First-principles data

With PBE+D3(BJ), we obtain for Sb4SeS (space group P-3m1) a formation energy from the elements of -0.12 eV atom⁻¹.